According to r2SCAN, the (1 0 1) face of RbAg15Ga16Se24S8 (P1, triclinic) (remark: perhaps lowered by a distortion) has a γ_surf of 0.47 J/m2.
At the r2SCAN level, TiCoGe (P-62m, hexagonal) shows a bulk modulus of 168 GPa.
At the learned potential, on a structure that it relaxed and DFT didn't level, the (2 1 0) face of SrNi10Sb6 (Pnma, orthorhombic) (slab: large) shows a MLIP adsorption energy of H (MLIP-relaxed structure, no DFT relaxation) of -0.727 eV.
At the r2SCAN level, Zr3OsO (Cmcm, orthorhombic) shows an elongation ratio of the Wulff shape of 1.03, a flatness of the Wulff construction of 1.2, a relative area of the most exposed facet family in the Wulff construction of 22 %, a weighted surface energy γ̄ (Wulff shape) of 1.789 J/m2, an energy of formation of a 5 nm nanocrystal of -1.181 eV atom⁻¹ and an equilibrium morphology sphericity of 0.94.